InMo in P4/nmm by PET-OMat-S (machine-learned potential) -> volume per atom 19 Å3/atom
Co5CuIn6 in Cmmm by hybrid DFT (HSE06) (remark: doubtful) -> volume per atom 16 Å3/atom
NiFe3O6 in Cmmm, No. 65, under uniaxial strain of -3% in the [001] direction by hybrid DFT (HSE06) -> volume per atom 10 Å3/atom
Si3Ge7 in I-4m2, No. 119, under uniaxial strain of +1.6% in the [100] direction by PET-OMAD-S (machine-learned potential) -> volume per atom 22 Å3/atom
Pt3Co2 in Cmmm by BEEF-vdW -> volume per atom 14 Å3/atom
URh2Ge2 in I4/mmm, +2.4% uniaxial strain along [100] by MACE-MPA-0 (machine-learned potential) -> volume per atom 18 Å3/atom
Ge3NO4F3 in R3 by optPBE-vdW -> volume per atom 17 Å3/atom
In4Ga2Te3Se3 in P3m1, No. 156, under an applied pressure of 2 GPa by rev-vdW-DF2 -> volume per atom 29 Å3/atom